formula  system  theory  remark  quadrupole coupling C_Q of ⁶⁷Zn [MHz]
amorphous InGaZnO<sub>4</sub>  Zn atom (bonded to 5 O; 3.91 Å from the defect) at interstitial H (charge -1; as H on metal; nearest metals Zn at 1.6 Å, In at 1.9 Å, Zn at 2.6 Å, Ga at 3.0 Å and In at 3.3 Å)  LAK on r2SCAN geometries  such values missed their lab check; a learned potential made the glass; usually not the lowest form at this charge  23.9